{"formula": "HfN", "sg": "P6₃/mmc, #194", "xc": "TPSS", "DOS near E_F (about ±0.2 eV) [states/eV per atom]": 0.255}
{"formula": "SnIn₂Te₄", "case": "2D sheet", "xc": "DFT (r2SCAN)", "DOS near E_F (about ±0.2 eV) [states/eV per atom]": 0.214}
{"formula": "LuAl₃", "sg": "P6₃/mmc, #194", "xc": "RPBE", "DOS near E_F (about ±0.2 eV) [states/eV per atom]": 0.408}
{"formula": "AgNiAu2", "sg": "Pmm2", "case": "at 16 GPa", "xc": "DFT (LDA)", "DOS near E_F (about ±0.2 eV) [states/eV per atom]": 0.670, "Fermi-surface average of v_F [10⁵ m/s]": 4.147}